DFT results

At the r²SCAN+rVV10 level, LaNiBe12 (space group Fm-3c) shows an E_f of -0.16 eV atom⁻¹. According to DFT-r2SCAN, Y₂C₂Te (space group C2/m, monoclinic) has an E_f of -0.93 eV atom⁻¹. According to r²SCANh, Al2SiCN2 (space group P63mc) has an E_f of -1.18 eV atom⁻¹. At the DFT-r2SCAN level, Cr₂TaWO₈ (space group Cmmm, orthorhombic) shows an E_f of -2.55 eV atom⁻¹. At the r²SCAN+rVV10 level, Cs₃Ag₂Cl₅ (space group P4̄m2, tetragonal) shows an E_f of -1.65 eV atom⁻¹. At the DFT-r2SCAN level, Ar4CsKSe (space group P-6m2) shows an E_f of -0.41 eV atom⁻¹. At the DFT-r2SCAN level, Ti₂CuSb₃ (space group P4̄m2, tetragonal) shows an E_f of -0.33 eV atom⁻¹. At the DFT-r2SCAN level, sodium manganese trifluoride (NaMnF₃) (space group Pnma, orthorhombic) shows an E_f of -2.94 eV atom⁻¹. According to DFT-r2SCAN, Hg₂CdIn (space group C222, orthorhombic) has an E_f of 0.01 eV atom⁻¹. At the r²SCAN+D3 level, Ca(OH)Br·H₂O (space group Pmm2, orthorhombic) shows an E_f of -1.66 eV atom⁻¹. At the DFT-r2SCAN level, K₂MnTiSe₄ (space group I4̄2m, tetragonal) shows an E_f of -1.30 eV atom⁻¹. According to DFT-PBE, KSbO2 (space group C2/c) has an E_f of -1.50 eV atom⁻¹. According to DFT-PBE, SrNi₂B₂C (space group I4/mmm, tetragonal) has an E_f of -0.24 eV atom⁻¹. According to DFT-r2SCAN, CsWSbO₆ (space group Imma, orthorhombic) has an E_f of -2.10 eV atom⁻¹. According to r²SCAN+U, Fe₂GaMoO₆ (space group Pna2₁, orthorhombic) has an E_f of -1.86 eV atom⁻¹. At the DFT-PBE level, BaI9 (space group Cm) shows an E_f of -0.53 eV atom⁻¹.